crystal, system, method, remark, average cation Bader charge in cation layer 7 [e], average cation Bader charge in cation layer 8 [e]
a shorted capacitor of polar (Pca21) Hf0.5Zr0.5O2 (001) between W(110) electrodes, "8 cation planes thick, ordered alloy, bcc W strained to fit the film, abrupt single-domain model, polarization counted from cubic fluorite, with 1/6 O removed for each outermost cation at its top interface, polarized toward the top interface, planes counted from the interface that the polarization points away from", r2SCAN+rVV10, not checked against measurements, 2.66, 2.21
"w-ZnO(0001) capacitor (Rh(111) electrodes, shorted, V = 0)", "single-domain slab with 8 cation planes, fcc rhodium strained to fit it, atomically abrupt interfaces, plane 1 at the tail end of the polarization vector", r2SCAN+rVV10, not checked against measurements, 1.26, 1.07
"shorted capacitor of (0001)-oriented wurtzite-type AlN with (001)-oriented, NiO2-terminated LaNiO3 electrodes", "8 cation planes thick, cubic perovskite LaNiO3 strained to fit the film, single domain, planes counted from the interface that the polarization points away from", r2SCAN+rVV10, not checked against measurements; an electrode reconstructed; an interface reacted, 2.40, 2.41
"w-Al0.67Sc0.33N(0001) capacitor (Al(111) electrodes, shorted, V = 0)", "8 cation planes thick, ordered alloy with zigzag chains of the rarer cation, fcc Al strained to fit the film, abrupt single-domain model, with 2/3 N added for each outermost cation at its top interface, polarized away from the top interface, planes counted from the interface that the polarization points away from", r2SCAN+rVV10, not checked against measurements; an electrode reconstructed, 2.23, 2.05